Calculated properties

When MnPaCl6 (P-31m) is calculated with r2SCAN+U+rVV10, the μ_0M_s is 0.20 T.

When Ru$_{2}$O$_{3}$F$_{3}$ (R$\bar{3}$) is calculated with r²SCAN, the calculated direct gap E$_{g}$^dir is 0.25 eV.

We ran r²SCAN on Sr$_{2}$Ag$_{2}$Zn$_{15}$ (R$\bar{3}$m) and found that its bulk modulus B is 74 GPa.

When Ba$_{2}$NiO$_{4}$ (I4/mmm) is calculated with r2SCAN+U, the reflectivity at 450 nm is 17 %, the reflectivity at 550 nm is 22 %, the reflectivity at 633 nm is 24 % and the reflectivity at 650 nm is 24 %.